InGa2Al2N5 [Cm] was studied in PBE+D3(BJ) (remark: doubtful: it includes the strain energy of another functional's geometry), where its formation energy from the elements equals -0.81 eV/atom. Within r2SCAN meta-GGA, a neutral Si vacancy in TaSi2 [P3212] (27-atom cell) is found to have a mean outward NN displacement Δr around the defect of -0.031 Å and a displacement d_max of the most displaced host atom of 0.108 Å. Within DFT (PBEsol), trigonal ordered In0.5Al0.5P0.5Sb0.5 [P3m1, No. 156] is found to have a lowest zone-center optical phonon frequency (negative if imaginary) of 45.67 cm⁻¹. Within MACE-MPA-0 (machine-learned potential), a neutral cobalt vacancy (V_Co) in tetragonal As2Co2Sr [I4/mmm, No. 139] (25-atom supercell, referenced to the pure elements) is found to have an E_form of 0.53 eV. wurtzite aluminum nitride [P6_3mc, No. 186] was studied in HSE06+D3(BJ)-ATM, where its theoretical band gap equals 5.54 eV. When AlN (P63mc) is measured, the band gap is 6.2 eV (adamantine, 300 K). A 2D sheet of monoclinic ordered MoS1.5Se0.5 [C2/m, No. 12] (2-layer-thick film) was studied in DFT-LDA, where its ionization potential equals 5.69 eV. A germanium dopant on a phosphorus site (Ge_P) (site 1 of 4) in 2-manganese tetraphosphide (1 out of 24) was studied in DFT (PBE), where its unit cell dimension a equals 5.146 Å, its b-axis lattice constant equals 5.853 Å, its lattice constant c equals 5.884 Å, its average distance from the dopant site to its 4 nearest neighbors equals 2.328 Å and its volume change per atom equals 1.334 %. The (001) surface of IrRh2Al3 [C2/m] (12.6 Å film) was studied in DFT (PBEsol), where its work function φ equals 5.02 eV. Within DFT (PBE), a (110)-oriented surface of tetragonal PdPt [I4_1/amd, No. 141] (d_slab = 9.8 Å) is found to have a work function φ of 5.05 eV. Within DFT (PBEsol), a (001) film of AgCuSn (about 13 Å thick, with In for the outermost Sn) (remark: doubtful) is found to have a D(E) averaged from about 0.2 eV below to about 0.2 eV above EF of 0.415 states/eV per atom. Within DFT-LDA, a 2D sheet of monoclinic MoReS4 [C2/m, No. 12] (2-layer-thick film) is found to have a work function φ of 4.51 eV. monoclinic Se11Te [C2, No. 5] was studied in rVV10, where its modulus of rigidity (Hill average) equals 14.56 GPa, its E_VRH equals 36.90 GPa, its Γ-point frequency of the computational cell's topmost phonon branch equals 212.3 cm⁻¹, its ΔE_mix vs. P3121 Te and P3121 Se equals 1.304 meV/atom and its polycrystalline Poisson's ratio ν (Hill average) equals 0.267.